Simulation summary

When the gas-phase reaction Al(C2H5)2(EtCp) → Al(C2H5)(EtCp) + C2H5 is calculated with optB88-vdW//PBE0-D3(BJ) (remark: not checked against measurements), the reaction enthalpy at 298 K is 278.4 kJ/mol. When the gas-phase reaction Ge(OiPr)4 → Ge(OH)(OiPr)3 + propene is calculated with ωB97M(2)//PBE0-D3(BJ) (remark: not checked against measurements), the reaction enthalpy at 298 K is 66.6 kJ/mol. When the silylation channel of the gas-phase BCl3 + SiHCl3 reaction leading to BCl2SiCl3 + HCl is calculated with PBE0-D3(BJ)//ωB97X-D3(BJ) (remark: not checked against measurements), the enthalpy of reaction at 298 K is 82.7 kJ/mol. When the gas-phase oxidative addition Ir(acac)(cod) + NH3 → IrH(acac)(NH2)(cod) (acac: acetylacetonate, cod: 1,5-cyclooctadiene) is calculated with ωB97M-V//ωB97X-D3(BJ) (remark: this method missed its lab check on transition metals' reaction enthalpies; a species has a lower, rearranged form), the enthalpy of reaction at 298 K is 52.6 kJ/mol, the molar Gibbs energy change on reaction at 100 °C and a pressure of 1 bar is 110.3 kJ/mol, the molar Gibbs energy change on reaction at 200 °C and a pressure of 1 bar is 125.7 kJ/mol, the molar Gibbs energy change on reaction at 300 °C and a pressure of 1 bar is 140.9 kJ/mol and the molar Gibbs energy change on reaction at 400 °C and a pressure of 1 bar is 155.9 kJ/mol. When the vapor-phase conversion of Co(CO)3 into Co(SiH3)2(CO)3 via Si2H6 oxidative addition is calculated with PW6B95-D3(BJ)//ωB97X-D3(BJ) (remark: the same calculation in ωB97M-V missed its lab check on transition metals' reaction enthalpies; the bond is only partly broken in the product), the enthalpy of reaction at 298 K is -64.5 kJ/mol. We ran CCSD(T)//ωB97X-D3(BJ) on the gas-phase oxidative addition CoCp(CO) + SiH4 → CoH(SiH3)Cp(CO) (remark: the same calculation in ωB97M-V missed its lab check on transition metals' reaction enthalpies; a large T1 diagnostic) and found that its enthalpy of reaction at 298 K is -127.0 kJ/mol. We ran ωB97M-V//ωB97X-D3(BJ) on the exchange reaction ZnCl2(g) + AlH3(g) → ZnHCl(g) + AlH2Cl(g) (remark: not checked against measurements) and found that its enthalpy of reaction at 298 K is -54.8 kJ/mol, its molar Gibbs energy change on reaction at 100 °C and a pressure of 1 bar is -61.1 kJ/mol, its molar Gibbs energy change on reaction at 200 °C and a pressure of 1 bar is -63.1 kJ/mol, its molar Gibbs energy change on reaction at 300 °C and a pressure of 1 bar is -65.2 kJ/mol and its molar Gibbs energy change on reaction at 400 °C and a pressure of 1 bar is -67.4 kJ/mol. When the gas-phase reaction AlCl2(NiPr2) → AlHCl2 + iPrN=CMe2 is calculated with r2SCAN-D4//PBE0-D3(BJ) (remark: not checked against measurements), the reaction enthalpy at 298 K is 153.3 kJ/mol. We ran ωB97M(2)//PBE0-D3(BJ) on the gas-phase reaction Pt(PF3)4 → Pt(PF3)3 + PF3 (remark: not checked against measurements) and found that its reaction enthalpy at 298 K is 123.6 kJ/mol. We ran PBE0-D3(BJ)//ωB97X-D3(BJ) on the gas-phase conversion of TaCl5 to TaCl4I via protonolysis by HI with release of HCl (remark: the same calculation in ωB97M-V missed its lab check on transition metals' reaction enthalpies) and found that its enthalpy of reaction at 298 K is 10.3 kJ/mol. We ran ωB97M-V//PBE0-D3(BJ) on the gas-phase reaction Sc(MeCp)3 + NH3 → Sc(MeCp)2(NH2) + MeCpH (remark: not checked against measurements) and found that its reaction enthalpy at 298 K is 15.9 kJ/mol, its free energy change ΔG for the reaction at 298 K, 1 bar is -1 kJ/mol, its free energy change ΔG for the reaction at 500 K, 1 bar is -14 kJ/mol and its free energy change ΔG for the reaction at 700 K, 1 bar is -28 kJ/mol. When the gas-phase abstraction AlH(CH3)2 + CH3 → Al(CH3)2 + CH4 is calculated with PBE0-D3(BJ)//ωB97X-D3(BJ), the enthalpy of reaction at 298 K is -90.1 kJ/mol. We ran ωB97M-V//PBE0-D3(BJ) on the gas-phase reaction AlMe2(iPr) → AlHMe2 + propene (remark: not checked against measurements) and found that its reaction enthalpy at 298 K is 99.7 kJ/mol, its free energy change ΔG for the reaction at 298 K, 1 bar is 55 kJ/mol, its free energy change ΔG for the reaction at 500 K, 1 bar is 22 kJ/mol and its free energy change ΔG for the reaction at 700 K, 1 bar is -9 kJ/mol. When the gas-phase reaction Si(OCH3)3(CH2CH2CH3) + cyclo[NHSiH2NHSiH2] → Si(OCH3)2(CH2CH2CH3)(cyclo[NSiH2NHSiH2]) + CH3OH (second reactant: a molecular model of a silazane ring of two Si; surface modeled: silicon nitride) is calculated with ωB97M-V//ωB97X-D3(BJ) (remark: not checked against measurements; a structure keeps a stray imaginary mode), the enthalpy of reaction at 298 K is 14.8 kJ/mol, the molar Gibbs energy change on reaction at 100 °C and a pressure of 1 bar is 18.4 kJ/mol, the molar Gibbs energy change on reaction at 200 °C and a pressure of 1 bar is 19.8 kJ/mol, the molar Gibbs energy change on reaction at 300 °C and a pressure of 1 bar is 21.3 kJ/mol and the molar Gibbs energy change on reaction at 400 °C and a pressure of 1 bar is 22.9 kJ/mol. When the gas-phase reaction TaCp(CO)4 → Ta(CO)4 + Cp is calculated with PBE0-D3(BJ) (remark: not checked against measurements), the reaction enthalpy at 298 K is 505.2 kJ/mol and the entropy change of the reaction at 298 K and 1 bar is 208 J/(mol K). When the gas-phase reaction Hf(N(CH3)2)3Cp → Hf(N(CH3)2)2Cp + N(CH3)2 is calculated with r2SCAN+rVV10//PBE0-D3(BJ) (remark: not checked against measurements), the reaction enthalpy at 298 K is 350.3 kJ/mol. We ran PW6B95-D3(BJ)//ωB97X-D3(BJ) on the gas-phase reaction Al(CH3CH(CH3)O)(CH3)2 + B(OH)(OSiH3)2 → Al(OB(OSiH3)2)(CH3)2 + CH3CH(CH3)OH (second reactant: a molecular model of boron's hydroxyl; surface modeled: silica) (remark: not checked against measurements; the pair has a much lower bound form, so the molecule may stay on the site instead; the new group bends back onto the metal, which a surface may not allow) and found that its enthalpy of reaction at 298 K is -17.9 kJ/mol. We ran ωB97M-V//ωB97X-D3(BJ) on the gas-phase ligand exchange Ir(acac)(CO)2 + Si2H6 → IrH(CO)2 + CH3C(O)CHC(CH3)OSiH2SiH3 (acac: acetylacetonate) (remark: not checked against measurements) and found that its enthalpy of reaction at 298 K is 148.1 kJ/mol, its molar Gibbs energy change on reaction at 100 °C and a pressure of 1 bar is 131.1 kJ/mol, its molar Gibbs energy change on reaction at 200 °C and a pressure of 1 bar is 126.4 kJ/mol, its molar Gibbs energy change on reaction at 300 °C and a pressure of 1 bar is 121.7 kJ/mol and its molar Gibbs energy change on reaction at 400 °C and a pressure of 1 bar is 117.0 kJ/mol. We ran r2SCAN-D4//PBE0-D3(BJ) on the gas-phase reaction Ga(NEt2)3 + H2S → Ga(NEt2)2(SH) + HNEt2 (remark: not checked against measurements) and found that its reaction enthalpy at 298 K is -63.7 kJ/mol. When the gas-phase reaction GaH2Ph → GaH + C6H6 is calculated with CCSD(T)//PBE0-D3(BJ) (remark: not checked against measurements), the reaction enthalpy at 298 K is 58.2 kJ/mol. When the gas-phase reaction Ga(iBu)3 → GaH(iBu)2 + Me2C=CH2 is calculated with r2SCAN-D4//PBE0-D3(BJ) (remark: not checked against measurements), the reaction enthalpy at 298 K is 96.6 kJ/mol. When the gas-phase reaction Ir(Me-amd)(CO)2 → Ir(CO)2 + Me-amd (Me-amd: N,N'-dimethylacetamidinate) is calculated with RPBE//PBE0-D3(BJ) (remark: not checked against measurements; spin-orbit coupling is treated only roughly), the reaction enthalpy at 298 K is 356.9 kJ/mol. We ran PBE0-D3(BJ)//ωB97X-D3(BJ) on the gas-phase protolysis Al(CH3CH(CH3)O)(CH3)2 + HCOOH → Al(HCOO)(CH3)2 + CH3CH(CH3)OH and found that its enthalpy of reaction at 298 K is -66.6 kJ/mol. When the gas-phase reaction Al(acac)I2 → Al(CH3)I2 + CH3C(O)CHCO (acac: acetylacetonate) is calculated with rev-vdW-DF2//PBE0-D3(BJ) (remark: not checked against measurements), the reaction enthalpy at 298 K is 331.8 kJ/mol. We ran CCSD(T)//ωB97X-D3(BJ) on the exchange reaction TaI5(g) + AlH(CH3)2(g) → TaHI4(g) + Al(CH3)2I(g) (remark: not checked against measurements) and found that its enthalpy of reaction at 298 K is -60.2 kJ/mol. We ran RPBE//PBE0-D3(BJ) on the gas-phase reaction Rh2Cl2(PF3)4 → Rh2Cl2(PF3)3 + PF3 (remark: not checked against measurements) and found that its reaction enthalpy at 298 K is 161.8 kJ/mol. When the gas-phase reaction Se(OMe)2 + NH3 → Se(NH2)(OMe) + MeOH is calculated with ωB97M-V//PBE0-D3(BJ) (remark: not checked against measurements), the reaction enthalpy at 298 K is -5.2 kJ/mol, the free energy change ΔG for the reaction at 298 K, 1 bar is -11 kJ/mol, the free energy change ΔG for the reaction at 500 K, 1 bar is -16 kJ/mol and the free energy change ΔG for the reaction at 700 K, 1 bar is -21 kJ/mol. When the gas-phase reaction AlHMe2 + H2O → AlMe2(OH) + H2 is calculated with ωB97M-V//PBE0-D3(BJ) (remark: not checked against measurements), the reaction enthalpy at 298 K is -130.5 kJ/mol, the free energy change ΔG for the reaction at 298 K, 1 bar is -124 kJ/mol, the free energy change ΔG for the reaction at 500 K, 1 bar is -120 kJ/mol and the free energy change ΔG for the reaction at 700 K, 1 bar is -117 kJ/mol. We ran PBE0-D3(BJ) on the gas-phase reaction Hf(MeCp)2Me(OMe) + NH3 → Hf(MeCp)Me(NH2)(OMe) + MeCpH (remark: not checked against measurements) and found that its reaction enthalpy at 298 K is 68.2 kJ/mol and its ΔrS(298 K, 1 bar) is 58 J/(mol K). When the gas-phase oxidative addition Rh(C2H4)Cp + SiH4 → RhH(C2H4)(SiH3)Cp is calculated with CCSD(T)//ωB97X-D3(BJ) (remark: the same calculation in ωB97M-V missed its lab check on transition metals' reaction enthalpies), the enthalpy of reaction at 298 K is -173.6 kJ/mol. When the gas-phase reaction GeH3(OtBu) → GeH2 + tBuOH is calculated with r2SCAN-D4//PBE0-D3(BJ) (remark: not checked against measurements), the reaction enthalpy at 298 K is 180.8 kJ/mol. When the gas-phase reaction Y(NEt2)3 + H2O → Y(NEt2)2(OH) + HNEt2 is calculated with PBE0-D3(BJ) (remark: not checked against measurements), the reaction enthalpy at 298 K is -61.7 kJ/mol and the ΔrS(298 K, 1 bar) is 56 J/(mol K).